First-principles data

Be2Zn3SSe4 (R3m, #160) by r2SCAN+D3(BJ) => average electron effective mass 0.20 m0
FeRh2In (R-3m, #166) by r2SCAN+rVV10 (remark: not the ground state) => electronic density of states near the Fermi level (within about 0.4 eV) 0.585 states/eV per atom, largest on-site spin moment 3.545 Bohr magnetons
Mg4TeSe3 (Pm-3m), -2% biaxial strain in the (111) plane by PET-OMat-S (machine-learned potential) (remark: without LO-TO splitting) => highest-frequency Γ mode without LO–TO splitting 278 cm-1
Ga2B3P5 (Imm2, #44) by DFT (PBEsol) => compression modulus 123 GPa
Zr5TiO6 (P-6, #174) by PBEsol+DMFT => largest lasting magnetic moment of any d shell in the paramagnetic regime 0.000 Bohr magnetons, maximum instantaneous local moment of a d shell 1.433 Bohr magnetons, ratio of the quasiparticle effective mass to the band mass 1.093
Ba2ZrPbO6 (Fm-3m, #225) by DFT-LDA => total (electronic + ionic) dielectric constant 45.2
LiYS2 (I4_1/amd, #141) by r2SCAN meta-GGA => total (electronic + ionic) dielectric constant 22.2
LuRuSn (P4/nmm) by DFT (PBEsol) => volume per atom 21.2 Å³/atom
lithium hexafluorogermanate (Li2GeF6) (P-31m, #162) by revTPSS => ΔHf -2.69 eV/atom
ordered Cd0.4Hg0.4Zn0.2S (I-4m2, #119), -1.5% biaxial strain in the (001) plane by vdW-DF-cx => E_strain 1.361 meV/atom, average in-plane stress (tensile positive) -0.622 GPa
SrPdNiZn (R3m, #160) by DFT (PBEsol) (remark: without LO-TO splitting) => highest-frequency Γ mode without LO–TO splitting 234 cm-1
manganese gallium nitride (Mn3GaN) (P4/mmm, #123) by HSE06 hybrid DFT (remark: not the ground state) => calculated energy gap 0.00 eV